[r2SCAN] NiCu₂Au (I4/mmm): volume = 12.7 Å³/atom
[r2SCAN] ScMg₅In₂ (Amm2): volume = 22.1 Å³/atom
[r²SCAN+rVV10] TlAg₂InCl₆ (R3): volume = 25.9 Å³/atom
[r2SCAN] Ca₂MgPd₅Zn₂ (P4/mbm): volume = 17.6 Å³/atom
[r²SCAN+U+rVV10] TiOF (Pmmn): volume = 11.3 Å³/atom
[r2SCAN] Pt₆Zn₅Si (Immm): volume = 14.1 Å³/atom
[r²SCAN+rVV10] Cu₃GaTe₄ (Pmn2₁): volume = 25.6 Å³/atom
[r2SCAN] Sr2CaRh4As3 (P-4m2): volume = 19.6 Å³/atom
[r²SCAN+rVV10] C₂₈H₂₈N₂O₈ (P-1): volume = 9.2 Å³/atom
[r²SCAN+rVV10] RbTlSnI4 (I4mm): volume = 46.8 Å³/atom
[r2SCAN] In₈Bi (I4/mmm): volume = 27.4 Å³/atom
[r2SCAN] NaCaBeF5 (C2/c): volume = 13.5 Å³/atom